{"compound": "Mg₅S₄Se", "space_group": "R3m, #160", "system": "(11-20) surface, thickness t = 6.0 Å", "method": "PET-OMAD-S+D3(BJ) (machine-learned potential)", "specific surface energy [J/m2]": 0.82}
{"compound": "CoB (cobalt monoboride)", "space_group": "Pnma, #62", "system": "(001) surface, thickness t = 5.9 Å", "method": "PBE", "specific surface energy [J/m2]": 3.04}
{"compound": "Ga2AlAs2Sb", "space_group": "Pmn21", "system": "(100) surface, 8.2 Å film", "method": "vdW-DF-C09", "remark": "doubtful: it includes the strain energy of another functional's geometry", "specific surface energy [J/m2]": 0.77}
{"compound": "Ag (silver)", "space_group": "R-3m, #166", "system": "(0001) surface, thickness t = 14.2 Å", "method": "SCC-DFTB (tight binding)", "specific surface energy [J/m2]": 1.08, "measured": "Ag (Fm-3m): mean surface energy 1.14 J/m² (crystal-vapor)"}
{"compound": "rock-salt yttrium antimonide", "system": "(001) surface, thickness t = 15.5 Å", "method": "PET-OMAD-S (machine-learned potential)", "specific surface energy [J/m2]": 0.62}
{"compound": "Ga3SbAs2", "space_group": "P3m1", "system": "(11-20) surface, 6.3 Å film", "method": "PBE", "specific surface energy [J/m2]": 0.51}
{"compound": "MgSe₂Zn", "space_group": "P3m1, #156", "system": "(11-20) surface, thickness t = 4.1 Å", "method": "MACE-MPA-0 (machine-learned potential)", "specific surface energy [J/m2]": 0.29}
{"compound": "bcc tantalum", "system": "(001) surface, thickness t = 8.3 Å", "method": "PBE", "specific surface energy [J/m2]": 2.50, "measured": "Ta (bcc, Im-3m): mean surface energy 2.8 J/m²"}
{"compound": "rock-salt HfN", "space_group": "Fm-3m", "system": "(001) surface, 18.2 Å film", "method": "SevenNet-l3i5 (machine-learned potential)", "specific surface energy [J/m2]": 1.40}
{"compound": "C₂PbSi", "space_group": "P3m1, #156", "system": "(11-20) surface, thickness t = 5.1 Å", "method": "PBE+D3(BJ)", "remark": "doubtful: it includes the strain energy of another functional's geometry", "specific surface energy [J/m2]": 1.34}
{"compound": "CoFe₂Mn₂", "space_group": "C2/m, #12", "system": "(100) surface, thickness t = 17.2 Å", "method": "PBEsol", "specific surface energy [J/m2]": 3.26}
{"compound": "NbW2", "space_group": "Cmmm", "system": "(010) surface, 4.5 Å film", "method": "PET-OMat-S (machine-learned potential)", "specific surface energy [J/m2]": 2.74}
{"compound": "CrTaC2", "space_group": "R-3m", "system": "(10-10) surface, 4.4 Å film", "method": "MACE-MPA-0 (machine-learned potential)", "specific surface energy [J/m2]": 2.74}
{"compound": "strontiofluorite (strontium fluoride)", "system": "(110) surface, thickness t = 12.2 Å", "method": "r²SCAN", "specific surface energy [J/m2]": 0.65, "measured": "SrF2 (fluorite, Fm-3m): surface energy 0.42 J/m² (controlled cleavage)"}
{"compound": "MnP-type PtGe", "space_group": "Pnma", "system": "(100) surface, 11.5 Å film", "method": "PBEsol", "specific surface energy [J/m2]": 1.55}
{"compound": "CoNi₂Pd", "space_group": "C2/m, #12", "system": "(010) surface, thickness t = 5.2 Å", "method": "EAM (force field)", "specific surface energy [J/m2]": 1.93}
{"compound": "Cs₂I₆Pd", "space_group": "I4/mmm, #139", "system": "(100) surface, thickness t = 4.4 Å", "method": "CHGNet 0.3.0+D3(BJ) (machine-learned potential)", "specific surface energy [J/m2]": 0.18}
{"compound": "Cd₃MgSe₂Te₂", "space_group": "P3m1, #156", "system": "(11-20) surface, thickness t = 11.3 Å", "method": "PBEsol", "remark": "doubtful: it includes the strain energy of another functional's geometry", "specific surface energy [J/m2]": 0.33}
{"compound": "LaLuO₆Y₂", "space_group": "P3m1, #156", "system": "(11-20) surface, thickness t = 5.5 Å", "method": "RPBE", "remark": "doubtful: it includes the strain energy of another functional's geometry", "specific surface energy [J/m2]": 1.13}
{"compound": "PtInGa", "space_group": "F-43m", "system": "(110) surface, 6.6 Å film", "method": "WC", "remark": "doubtful: it includes the strain energy of another functional's geometry", "specific surface energy [J/m2]": 1.07}
{"compound": "β-Ga2O3", "space_group": "C2/m", "system": "(100) surface, 6.0 Å film", "method": "PBE", "remark": "doubtful: it includes the strain energy of another functional's geometry", "specific surface energy [J/m2]": 0.47}
{"compound": "Ni₂Si (dinickel silicide)", "space_group": "Pnma, #62", "system": "(010) surface, thickness t = 3.7 Å", "method": "MACE-MPA-0 (machine-learned potential)", "specific surface energy [J/m2]": 1.98}
{"compound": "AlGaInSb₃", "space_group": "Imm2, #44", "system": "(100) surface, thickness t = 11.1 Å", "method": "PBE", "remark": "doubtful: it includes the strain energy of another functional's geometry", "specific surface energy [J/m2]": 0.43}
{"compound": "FeNi", "space_group": "P-6m2, #187", "system": "(11-20) surface, thickness t = 8.6 Å", "method": "PBEsol", "specific surface energy [J/m2]": 2.62}
{"compound": "Al₄As₂GaP₃", "space_group": "R3m, #160", "system": "(11-20) surface, thickness t = 5.9 Å", "method": "WC", "remark": "doubtful: it includes the strain energy of another functional's geometry", "specific surface energy [J/m2]": 0.96}
{"compound": "HfTiVN3", "space_group": "P3m1", "system": "(11-20) surface, 7.7 Å film", "method": "PBE", "remark": "doubtful", "specific surface energy [J/m2]": 2.35}
{"compound": "AuCuHf₄", "space_group": "C2/m, #12", "system": "(100) surface, thickness t = 11.4 Å", "method": "revPBE", "remark": "doubtful: it includes the strain energy of another functional's geometry", "specific surface energy [J/m2]": 2.82}
{"compound": "CeMn2Ge2", "space_group": "I4/mmm", "system": "(100) surface, 3.9 Å film", "method": "PBEsol", "remark": "doubtful", "specific surface energy [J/m2]": 1.80}
{"compound": "AsGa₂P₂Sb", "space_group": "Imm2, #44", "system": "(100) surface, thickness t = 3.9 Å", "method": "PET-OMAD-S (machine-learned potential)", "specific surface energy [J/m2]": 0.55}
{"compound": "CuPt-ordered AlAs₂Ga", "system": "(11-20) surface, thickness t = 8.0 Å", "method": "PBEsol", "specific surface energy [J/m2]": 0.74}
{"compound": "CoNiRu", "space_group": "Imm2", "system": "(010) surface, 5.3 Å film", "method": "LDA", "remark": "doubtful: it includes the strain energy of another functional's geometry", "specific surface energy [J/m2]": 3.59}
{"compound": "wurtzite zinc sulphide", "space_group": "P6₃mc, #186", "system": "(11-20) surface, thickness t = 3.8 Å", "method": "PBE", "specific surface energy [J/m2]": 0.30}